{"compound": "(101)-oriented alpha-cristobalite SiO2 with a silanol number of 4.9 OH/nm2 (all single silanols)", "system": "reaction O-H* + BCl3 + NH3 → O-BCl2* + NH3·HCl (first ligand exchange), in-plane supercell area of 1.63 nm²", "method": "r2SCAN+rVV10", "remark": "the saddle covers only a later part of the step", "computed thin-slab band gap including surface states at the transition state [eV]": 5.18}